First-principles data

M06-SX gives MgCdHg2Se4 [#156] (P3m1 order with 30% unlike pairs) (remark: doubtful: it includes the strain energy of another functional's geometry) a total energy minus that of the P3m1 configuration in which 20% of pairs are unlike of 1.077 meV/atom.